Within r2SCAN+rVV10, a full inhibitor layer of butylsilane (bound by SiH3(nBu) + H* → SiC4H11* + H2) on amorphous HfO₂ film surface with an areal OH density of 6.7/nm² (1.19 nm² surface unit cell, packing density 4.2 molecules/nm²) (remark: one patch of a glass that a learned potential made; this layer may not form) is found to have a widest pinhole diameter upon removal of the most weakly adsorbed molecule of 1.7 Å, a fraction of the surface shadowed by the molecules' van der Waals spheres of 0.97, a diameter of the widest gap between adsorbed molecules of 1.0 Å and a mean top-atom height of the adsorbed molecules above the surface of 6.0 Å.